Calculated properties

Compound & Case & Theory & Remark & net growth per cycle (GPC) of Ru at 100 °C [atoms/nm²] \\
\hline
thermal atomic layer deposition of ruthenium on Ru(10-11) from (ethylbenzene)(1,3-cyclohexadiene)ruthenium and then O2 & doses: 10 Pa for 2 s then 100 Pa for 10 s, with 5 s purges, PhEt: ethylbenzene, chd: 1,3-cyclohexadiene & a mean-field microkinetic model on rev-vdW-DF2 (worse than guessing on published processes) & this model missed its lab check; the model has no sink for the precursor's carbon, so any that stays limits growth; saturation is unsure, as dense layers rebuild the surface; no growth of Ru, with solid RuO2 favoured; that may be false, as this functional puts deposition too far uphill & 0.00 \\